Computed values

the gas-phase reaction MoOCl4 + SiH3OSiOSiH3 → MoO(SiCl(OSiH3)2)Cl3, second reactant: a molecular model of a twofold Si, which is a silylene; surface modeled: silica / PBE0-D3(BJ)//ωB97X-D3(BJ) (remark: not checked against measurements) / enthalpy of the singlet transition state relative to the separated reactants at 298 K: -63.8 kJ/mol
Sc₂O₃ glass, one triplet O2 molecule, lowest-energy interstitial site of one cell, centre 2.02 Å from the nearest pristine host atom, shortest nonbonded contact O···O 2.40 Å / rev-vdW-DF2 on r2SCAN+rVV10 geometries (remark: not checked against measurements; a learned potential made the glass; bonds of the glass change; the search can miss sites where the gas takes an electron or reacts) / solution energy E_sol (gas-phase reference, negative = bound): 0.65 eV
originally bare rutile-type GeO₂(110) slab with 2.8 O nm⁻² removed and 2 Cl added in place of each, lateral cell area of 1.07 nm² / r2SCAN+rVV10 (remark: sensitive to the slab's thickness) / mean Bader charge before modification of surface Ge bonded to 1 Cl of the added atoms: 2.54 e / ⟨q_Bader⟩ after modification, surface Ge coordinated by 1 added Cl: 2.49 e / starting mean length of the surviving Ge–O back bonds at surface Ge to which 1 added Cl will be bonded: 1.907 Å / dbb(Ge–O), mean over intact back bonds, after modification, surface Ge bonded to 1 added Cl: 1.901 Å
orthorhombic nickel monosilicide (Pnma, no. 62), Cd diffusion via vacancies, substitutional on the Si site, paired with a Si vacancy, b < a < c setting / RPBE on r2SCAN geometries (remark: not checked against measurements; an upper bound; activation energies built on it missed their lab check) / activation energy for migration in the [010] direction: 1.38 eV / upper bound on the barrier to 3D long-range migration, Em: 1.62 eV / maximum saddle-point energy of the dopant-moving jumps, with the lowest dopant–vacancy pair as zero: 0.28 eV
sapphire (alumina), complex formed by a N-on-O substitution and a Ca-on-Al substitution, charge -1, spin 1/2, about C1 symmetry, nucleus: Al with 5 O at 1.87 to 1.99 Å and 1 N at 1.90 Å, 1.9 Å from the atom with the most spin / PBEsol on HSE06 geometries / ²⁷Al nuclear quadrupole coupling constant (NQCC): -5.07 MHz / N↑ − N↓ in the atom's Voronoi cell: 0.002 electrons
unmodified copper (100), ordered monolayer of the thiol C6HF5S (R-SH → RS* + ½ H2, R = pentafluorophenyl), 3.94 molecules/nm², 2 per cell / r2SCAN+rVV10 on rev-vdW-DF2 geometries (remark: this kind of calculation missed its lab check; without the metal adatoms that real thiolates bind; such changes were mostly too negative) / work function change upon coating: 0.30 eV
Rh(hfac)(CO)2 adsorbed on Rh(211) precovered with 10.1 H per nm², 1.78 nm² cell, hfac: hexafluoroacetylacetonate / optB88-vdW//rev-vdW-DF2 (remark: the same calculation in rev-vdW-DF2 missed its lab check on clean surfaces) / binding energy to the surface (negative if bound): -2.77 eV
a-SiO₂ capped with 2.1 trimethylsiloxy and 2.1 OH groups per nm², O atom (in C4H13HfO4; bonded to C and Hf; one of 3 alike) of reacted Hf(OMe)4 (turned into C4H13HfO4 (with H from the slab, on O)), coverage = 0.69/nm2 / r2SCAN on r2SCAN+rVV10 geometries (remark: one small patch, and a learned potential made the glass; the surface is metastable, as it has a lower form; other products may be lower) / net Bader charge of the oxygen atom in the ground state: -1.22 e / Bader charge of O with the core hole (hole charge included): -0.70 e / ΔN_Bader of the adsorbate (core-hole state minus ground state, overestimates charge transfer): 0.12 / max–min spread in initial-state O 1s chemical shifts among like atoms: 0.40 eV
the reaction ScCp3* → Sc(cyclo[CCHCHCHCH])Cp2* + H* on Al/Sc-terminated Al3Sc(111) precovered with 15.3 Al per nm², 2.03 nm² cell / RPBE//rev-vdW-DF2 (remark: the surface itself rearranges; the barrier may be too high, as the path starts above the reactants' lowest state; a lower path, on which other bonds change too, may exist; the barrier may be too low, as DFT didn't follow the whole path) / activation energy (Ea) relative to the adsorbed reactant state: 1.26 eV
adlayer of hfac on Ir(100), 1.86 nm² cell, hfac: hexafluoroacetylacetonate / r2SCAN+rVV10//rev-vdW-DF2 (remark: not checked against measurements; a forced packing, past saturation) / adlayer formation energy per adsorbate at 3.2 nm⁻², from H₂O(g), CH₄(g), HF(g) and H₂(g): 9.25 eV / adlayer formation energy per adsorbate at 3.8 nm⁻², from H₂O(g), CH₄(g), HF(g) and H₂(g): 9.76 eV
Ti(OiPr)4 adsorbed on W(110), with half a layer of O in threefold hollows (2×1), undissociated, 0.59 molecules/nm² / r2SCAN+rVV10 (remark: not checked against measurements) / ΔE_ads (negative means binding): -2.49 eV
FSG (SiOF) with 7 at.% F (modeled as Si₃₆F₈O₆₈), reaction Si-O + H2S → Si-SH + H-O of one molecule with one Si-O bond, lowest-lying among such bonds considered / r2SCAN+rVV10 (remark: barely checked against measurements; the glass is a bond-switching model; probably about 0.2 eV too low, to judge by coupled cluster on molecules) / relative TS energy ΔETS (w.r.t. the gas-phase reactant and guest-free glass): 1.25 eV
zinc-blende GaAs (F-43m), Ag on Ga's site, net spin 2 μB at charge 0 and 1 μB at charge -1 / DD-r2SCAN (remark: the carrier changes its orbital on the way; from an extrapolated curve; such barriers missed their lab check, and real ones can be far lower) / classical electron capture barrier at charge 0 from the configuration coordinate diagram: 2.19 eV / classical thermal barrier for hole capture from the 1D configuration-coordinate model, starting charge state -1: 0.28 eV
isolated In adatom on Au(100) / transition-state theory on PBEsol with r2SCAN+rVV10's prefactor (remark: the same calculation in r2SCAN+rVV10 missed its lab check on barriers; the prefactor is assumed, and may be tenfold off) / kex per path, adatom ↔ surface atom (T = 25 °C): 3.9e+06 s⁻¹ / kex per path, adatom ↔ surface atom (T = 100 °C): 5.8e+07 s⁻¹ / kex per path, adatom ↔ surface atom (T = 250 °C): 1.3e+09 s⁻¹ / kex per path, adatom ↔ surface atom (T = 400 °C): 6.9e+09 s⁻¹
amorphous In-Ga-Zn oxide (In:Ga:Zn = 2:3:1), O atom (bonded to 1 In and 2 Ga; 3.92 Å from the defect) at an O vacancy holding one H (charge -1; as H on metal; the missing O was bonded to 3 In; nearest metals In at 1.8 Å, In at 2.3 Å, In at 2.5 Å, Zn at 2.9 Å and Ga at 3.0 Å) / LAK on r2SCAN geometries (remark: such values missed their lab check; a learned potential made the glass; metals trap two of the electrons, and in HSE06 such forms are almost never as stable as charge +1; the sign means little, as η is near 1) / electric quadrupole coupling constant C_Q of the O-17 nucleus: 4.50 MHz
amorphous In-Ga-Zn oxide (In:Ga:Zn = 1:4:1), O atom (bonded to 2 Ga and 1 Zn; 3.06 Å from the defect) at an O vacancy holding one H (charge -1; as H on metal; the missing O was bonded to 3 Ga; nearest metals Ga at 1.6 Å, Ga at 1.7 Å, Ga at 2.1 Å, Ga at 3.4 Å and Ga at 3.5 Å) / r²SCAN (remark: such values missed their lab check; a learned potential made the glass; metals trap two of the electrons, and in HSE06 such forms are almost never as stable as charge +1) / electric quadrupole coupling constant C_Q of the O-17 nucleus: 6.30 MHz / quadrupole asymmetry parameter η: 0.50
interstitial H in amorphous In-Ge oxide (In:Ge = 5:1), 155-atom sample no. 6 / r²SCAN (remark: a learned potential made the glass; not checked against measurements) / mean O-site energy relative to the most stable form identified, over all O sites, +1 charge state: 0.81 eV / energy scatter (1σ) over all O sites, charge +1: 0.39 eV
ordered Hf₀.₅Zr₀.₅O₂ (Cmmm, no. 65), Re-on-Zr substitution / r2SCAN with HSE06 band edges / most positive stable charge state: 3 e
gaseous Te(OEt)2, name: diethoxotellurium / G0W0@ωB97X-D3(BJ)//ωB97X-D3(BJ) / negative of the energy of occupied level 1 relative to vacuum, counted from the highest, degenerate levels grouped: 8.1 eV
MgO (Fm-3m), Li on Mg's site next to N on O's site, charge -1, spin 1/2, about C4v symmetry, nucleus: O with 6 Mg at 2.07 to 2.13 Å, 3.01 Å from the atom with the most spin, mean of 4 alike / PBEsol on HSE06 geometries / isotropic part of the ¹⁷O hyperfine tensor: 1.86 MHz / ¹⁷O anisotropic HFCC A_aniso (A∥ = A_iso + 2A_aniso): -0.14 MHz / CQ(¹⁷O): 0.38 MHz / N↑ − N↓ in the atom's Voronoi cell: -0.002 electrons
hexagonal lanthanum oxide (P3̄m1, no. 164), complex formed by a Ge-on-La substitution and a Ge-on-La substitution, charge -1, spin 1/2, about C1 symmetry, nucleus: La with 7 O at 2.33 to 2.88 Å, 3.81 Å from the atom with the most spin / HSE (remark: this charge is never the stable one) / N↑ − N↓ in the atom's Voronoi cell: 0.008 electrons / integrated s spin density inside the atomic PAW sphere: 0.001 electrons / p contribution to the site's PAW-sphere spin magnetisation: 0.001 electrons / d-orbital spin population in the atom's PAW sphere: 0.004 electrons / f-orbital spin population in the atom's PAW sphere: 0.001 electrons
tetragonal (P42/nmc) Hf₀.₅Zr₀.₅O₂ with N on 3.12% and F on 3.12% of the anion sites, σ = 0, single SQS configuration, Hf₁₆Zr₁₆O₆₀N₂F₂ / HSE (remark: not checked against measurements; the tetragonal cell is distorted, and is tetragonal only on average) / theoretical Eg (counting any defect levels): 5.43 eV
amorphous In-Ga mixed oxide with a molar In-to-Ga ratio of 1:1, Ga atom (bonded to 4 O; 2.81 Å from the defect) at an O vacancy (charge +2; the missing O was bonded to 3 In; nearest metals In at 2.7 Å, In at 2.7 Å, Ga at 2.8 Å, In at 2.9 Å and In at 3.2 Å) / HSE06 on r2SCAN geometries (remark: such values missed their lab check; a learned potential made the glass) / ⁷¹Ga quadrupole coupling constant (C_Q): -17.3 MHz
the gas-phase protolysis Ti(CH3)(NH2)Cl2 + NH3 → Ti(CH3)(NH2)2Cl + HCl / PBE0-D3(BJ)//ωB97X-D3(BJ) (remark: the same calculation in ωB97M-V missed its lab check on activation energies; the saddle lies below the separated products) / enthalpy of the singlet transition state relative to the separated reactants at 298 K: 50.7 kJ/mol